Simulation summary

1. Co3PdSi4 in R3, no. 146, +1.5% axial strain in the [0001] direction: GFN1-xTB (tight binding) volume 12.3 Å³/atom